Calculated properties

formula  symmetry  system  method  density of states within about 0.4 eV of the Fermi level [states/eV per atom]
GeGa$_2$Sb$_2$Te$_7$  P3m1, no. 156  Pb on the Ga site (PbGa) (site 1 of 2), 1 in 8  DFT (r2SCAN)  0.365